First-principles data

## Ti2Br5Cl (Amm2)
HSE06+D3 results
theoretical band gap: 1.65 eV

## orthorhombic AlCo3Mo2 (Cmmm, orthorhombic), under 2 GPa
vdW-DF2 results
theoretical band gap: 0.00 eV

## tetragonal Ag6CdGa (P4/mmm, tetragonal)
HISS results
theoretical band gap: 0.00 eV

## ReFeGe (P63/mmc), on the lattice of MnFeGe
r²SCAN results
theoretical band gap: 0.00 eV